Simulation summary

In diffusion along the coincidence interface of Cu(111) with β-Si3N4(0001), matched at 9:1 surface cells, rotated by 0°, Si3N4 strained by -0.3% and -0.3% by RPBE (remark: the same calculation in r2SCAN missed its lab check; an idealized interface) -> energy of substitutional In relative to the lowest-energy In configuration there 0.00 eV, relative energy of the substitutional In–vacancy pair on Cu sites, referenced to the most stable In state there 0.17 eV, E(In interstitial or interstitialcy) − E(most stable In state there) 0.35 eV